First-principles data

With CCSD(T)//ωB97X-D3(BJ), we obtain for the gas-phase dissociative ionization e⁻ + AsH2(iPr) → AsH2 + iPr⁺ + 2 e⁻ (remark: not checked against measurements) a thermodynamic threshold (T = 0 K) of 9.87 eV.

Calculations on the reaction 15/16 Mo3Si(s) + SiH3Cl(g) → 9/16 Mo5Si3(s) + 1/4 SiCl4(g) + 3/2 H2(g) with rev-vdW-DF2 (remark: not checked against measurements) yield a ZPE-uncorrected reaction energy (electronic energies only) of -0.74 eV, a ΔrG at 200 °C, pi = 1 bar for every gas of -1.08 eV, a ΔrG at 300 °C, pi = 1 bar for every gas of -1.14 eV and a ΔrG at 400 °C, pi = 1 bar for every gas of -1.20 eV.